{"compound": "C7H4NiO2S7", "space_group": "C2/c", "system": "at 4 GPa", "method": "r2SCAN+D3(BJ)", "m_e* [m₀]": 2.25}
{"compound": "hexagonal AlGaSe2", "space_group": "P-6m2", "system": "(0001) in-plane biaxial strain of -1%", "method": "r2SCAN+D3(BJ)", "m_e* [m₀]": 0.59}
{"compound": "Sn2SeTe", "system": "2D form, +2% in-plane biaxial strain", "method": "DFT (LDA)", "m_e* [m₀]": 0.19}
{"compound": "monoclinic CaSrO4", "space_group": "C2", "method": "AM05", "m_e* [m₀]": 1.23}
{"compound": "tetragonal Ga7AsSb6", "space_group": "I-4m2", "method": "hybrid DFT (HSE06)", "m_e* [m₀]": 0.04}
{"compound": "tetragonal Li4OBr2", "space_group": "I4/mmm", "method": "AM05", "m_e* [m₀]": 0.41}
{"compound": "Ga4AlAs5", "space_group": "I-4", "system": "+1% biaxial strain in the (001) plane", "method": "DFT (LDA)", "m_e* [m₀]": 0.04}
{"compound": "triclinic C14H14N4O4", "space_group": "P-1", "method": "rVV10", "remark": "doubtful", "m_e* [m₀]": 3.76}
{"compound": "orthorhombic GaAlS2Se", "space_group": "Cmc21", "system": "(010) in-plane biaxial strain of -0.8%", "method": "HSE06+D3", "remark": "doubtful", "m_e* [m₀]": 0.50}
{"compound": "triclinic C14H18Br2N2Pd", "space_group": "P-1", "system": "at 6 GPa", "method": "HSE06+D3(BJ)", "m_e* [m₀]": 2.11}
{"compound": "BaPbTi2O6", "space_group": "Pmm2", "method": "TPSS", "remark": "doubtful", "m_e* [m₀]": 0.71}
{"compound": "tetragonal TaAuF6", "space_group": "P42/mcm", "method": "DFT (PBEsol)", "m_e* [m₀]": 0.67}
{"compound": "orthorhombic TaY3O7", "space_group": "Cmcm", "method": "DFT (PBEsol)", "remark": "doubtful", "m_e* [m₀]": 0.96}
{"compound": "monoclinic Sn2SrRb2S4", "space_group": "C2/m", "system": "(001) in-plane biaxial strain of -1%", "method": "DFT (r2SCAN)", "m_e* [m₀]": 0.42}
{"compound": "YTeF", "space_group": "P63/mmc", "method": "EV93", "m_e* [m₀]": 0.46}
{"compound": "tetragonal AgScOSe", "space_group": "P4/nmm", "method": "DFT (PBEsol)", "m_e* [m₀]": 0.22}
{"compound": "monoclinic S2As2O9", "space_group": "P21/c", "system": "at 1.5 GPa", "method": "HSE12", "remark": "doubtful: the result may have an error that comes from the set-up or the analysis", "m_e* [m₀]": 1.54}
{"compound": "LiAl2TaO6", "space_group": "R-3", "method": "SCAN", "m_e* [m₀]": 1.67}
{"compound": "Pb2CdSnTe4", "space_group": "R3m", "method": "TPSS", "m_e* [m₀]": 0.17}
{"compound": "C6H4S4", "space_group": "P21/c", "system": "at 4.5 GPa", "method": "PBEsol+D3(BJ)", "m_e* [m₀]": 1.00}
{"compound": "tetragonal Al2CuAgS4", "space_group": "I-42m", "system": "at 10 GPa", "method": "DFT (PBEsol)", "m_e* [m₀]": 0.24}
{"compound": "orthorhombic AlBN2", "space_group": "Aem2", "method": "rev-vdW-DF2", "m_e* [m₀]": 0.54}
{"compound": "cubic krypton", "space_group": "Fm-3m", "system": "at 3 GPa", "method": "HSE06+D3", "m_e* [m₀]": 0.39, "observed": "Kr (solid, Fm-3m) at ambient pressure: electron mass = 0.5 m_e (from Wannier series of methyl iodide impurity, impurity absorption spectra)"}
{"compound": "hexagonal Al2TeSe", "space_group": "P63mc", "method": "mTASK", "remark": "doubtful", "m_e* [m₀]": 0.49}